Computed values

Formula, Symmetry, System, Method, Remark, Surface energy per unit area [J/m^2]
(010) Hf2N2Se surface, Immm, 12.3 Å film, HISS, doubtful: it includes the strain energy of another functional's geometry, 1.09
RbNa2TaSe4, I-42m, "(100) surface, 7.5 Å film", BEEF-vdW, doubtful: it includes the strain energy of another functional's geometry, 0.22
(010) Ga4InP4As surface, Cm, 3.9 Å film, DFT (PBEsol), -, 0.63
(010) InTlF3 surface, C2/m, 6.5 Å film, DFT (PBEsol), -, 0.28
(010) Sn2PbK2Se4 surface, C2/m, 4.2 Å film, DFT (PBEsol), -, 0.27
Ti2NiAs, P21/m, "(100) surface, 9.3 Å film", r²SCAN+rVV10, -, 2.05
Fe3B4, Immm, "(010) surface, 7.4 Å film", DFT (PBEsol), -, 3.04
kotulskite (PdTe), P63/mmc, "(10-10) surface, 14.4 Å film", DFT (PBEsol), -, 0.57
(100) Zn2Rh2Ba surface, I4/mmm, 6.7 Å film, DFT (r2SCAN), -, 1.11
(110) Fe3Ta2La surface, P4/mmm, 8.6 Å film, DFT (PBEsol), -, 1.99
(110) ordered Hf0.5Zr2.5In2 surface, P4/mmm, 4.4 Å film, HISS, doubtful: it includes the strain energy of another functional's geometry, 1.56
(11-20) OsCrTlO6 surface, P312, 10.2 Å film, PET-OMat-S (machine-learned potential), -, 0.30